First-principles data

Calculations on AgGe5Te6 in C2/m with r²SCAN+rVV10 yield a volume-normalized absorption cross section of a small nanosphere in water (400–700 nm) of 7.2 μm²/μm³ and a volume-normalized absorption cross section of a small nanosphere in water (700–1350 nm) of 1.9 μm²/μm³.